Computed values

compound  space group  functional  remark  magnetization M [μB/atom]
Ba3Hf2O7  I4/mmm  r2SCAN meta-GGA  -  0.00
KNaTeO4  Pmc21  r2SCAN meta-GGA  -  0.00
BiI2Br  C2/m  r²SCAN+D4  -  0.00
Na5Li4Ta3S12  P2/c  HSE06 hybrid DFT  -  0.00
LiInBr4  I-4  r²SCAN+rVV10  -  0.00
TlNbCl6  R-3  r²SCAN+rVV10  -  0.00
Sc3Mg5Cu5Sn8  R3m  r2SCAN meta-GGA  -  0.00
NaBO2  I-42d  HSE06 hybrid DFT  -  0.00
Hg5SbTe4  I-4m2  r²SCAN+rVV10  -  0.00
Hg2GeTe4  I-4  r2SCAN meta-GGA  -  0.00
CaInSn2  P4/mmm  r2SCAN meta-GGA  -  0.00
Pd2CuHg  I4/mmm  r2SCAN meta-GGA  -  0.00
ZrO(C4O4)  P1  r²SCAN+rVV10  -  0.00
Mo2ReAlSi5  I4mm  r2SCAN meta-GGA  -  0.00
Ti2RhH2  I4/mmm  DFT (PBE)  -  0.00
SbAs3S6  Pc  r²SCAN+rVV10  -  0.00
TlBiF4  P4/mmm  r2SCAN meta-GGA  -  0.00
PrMgPdZn3  R3m  r2SCAN meta-GGA  4f moments left out  0.00
Th3AlSi3H2  P-62m  r2SCAN meta-GGA  -  0.00
Rb2PdC2  P-31m  r2SCAN meta-GGA  -  0.00
BaGeP2Se6  P2_1  r²SCAN+rVV10  -  0.00
NiCuZn  Imm2  DFT (PBEsol)  -  0.00
TiP-type MoC  -  r2SCAN meta-GGA  -  0.00
Hg(IO3)2  P3  r²SCAN+rVV10  -  0.00
Lu4ReRu  P4/mmm  r2SCAN meta-GGA  -  0.00
SrReN3  R3c  r2SCAN meta-GGA  -  0.00
ZnSe2O4  C2  r²SCAN+rVV10  -  0.00
LiCrSe2  I4_1/amd  r2SCAN meta-GGA  -  0.75
ZrNbAs  I4/mmm  r2SCAN meta-GGA  -  0.00
rock-salt BaS  Fm-3m  r2SCAN meta-GGA  -  0.00
PbPdF6  R-3  r²SCAN+rVV10  -  0.00
CaRh2PtB2  Cmmm  r2SCAN meta-GGA  -  0.00